Calculated properties

formula & space group & theory & real part of the dielectric function at 633 nm & imaginary dielectric function ε_2(633 nm) \\
\hline
Tl8Pb & I4/mmm & r2SCAN meta-GGA & -17 & 18 \\
cubic HfCoRuGa & F-43m & r2SCAN meta-GGA & 2.7 & 21 \\
tetragonal TaV2Ga2 & P4/mbm & r2SCAN meta-GGA & 4.5 & 23 \\
La3Ni3Cu & Cmcm & r2SCAN meta-GGA & -1.2 & 23 \\
orthorhombic TiTa2Si6 & C222 & r2SCAN meta-GGA & 16 & 16 \\
tetragonal BaCa3Pd & I4mm & r2SCAN+rVV10 & -7.1 & 8.0 \\
tetragonal MgRh3Al2 & P4/mmm & r2SCAN meta-GGA & -1.7 & 17 \\
orthorhombic MgCo2B6 & Immm & r2SCAN meta-GGA & -1.4 & 21 \\
WMo & Cm & r2SCAN meta-GGA & 3.8 & 30 \\
tetragonal NaSrAg2Te4 & I4mm & r2SCAN+rVV10 & 1.6 & 1.2 \\
CuAu & C2/m & r2SCAN meta-GGA & -9.9 & 9.1 \\
tetragonal Ru2GaSn & P4/mmm & r2SCAN meta-GGA & 9.2 & 13 \\
Ta2MoPt & P4/mmm & r2SCAN meta-GGA & 12 & 48 \\
tetragonal TaAuZn2 & P4/mmm & r2SCAN meta-GGA & -6.8 & 19 \\
tetragonal La2Ni4RhSi3 & P-4m2 & r2SCAN meta-GGA & -6.1 & 16 \\
LaSc2Pd9 & P4/mmm & r2SCAN meta-GGA & 23 & 20 \\
CaCu & Cmcm & r2SCAN meta-GGA & -8.7 & 13 \\
monoclinic MgSc5S6 & C2/m & r2SCAN meta-GGA & -4.9 & 2.3 \\
tetragonal Nb2MnRu & P4/mmm & r2SCAN meta-GGA & 17 & 32 \\
Pd4AgAu5 & P4/mmm & r2SCAN meta-GGA & -9.6 & 16 \\
cubic SrPt4Tl & F-43m & r2SCAN meta-GGA & 8.9 & 33 \\
Sr2NiAuSn4 & Amm2 & r2SCAN meta-GGA & 2.1 & 15 \\
orthorhombic Pd2Pt7GaSb2 & Cmmm & r2SCAN meta-GGA & -3.1 & 33 \\
trigonal HfCrAs2 & P-3m1 & r2SCAN meta-GGA & 1.5 & 12 \\
orthorhombic In2SnAs3 & Imm2 & r2SCAN+rVV10 & 12 & 5.7 \\
orthorhombic YNiRh2Si2 & Imma & r2SCAN meta-GGA & -0.69 & 20 \\
rhombohedral Y2Zn17 & R-3m & r2SCAN meta-GGA & 0.75 & 29 \\
orthorhombic BaPd3Bi & Imma & r2SCAN+rVV10 & -0.17 & 15 \\
Ca2Cu3Ge5 & Ibam & r2SCAN meta-GGA & 1.0 & 19 \\
Cu2InF8 & I422 & r2SCAN meta-GGA & 3.1 & 0.35 \\
orthorhombic CaAu4In & Cmmm & r2SCAN meta-GGA & -13 & 16 \\
Au2InGa2 & P63/mmc & r2SCAN meta-GGA & -6.9 & 34 \\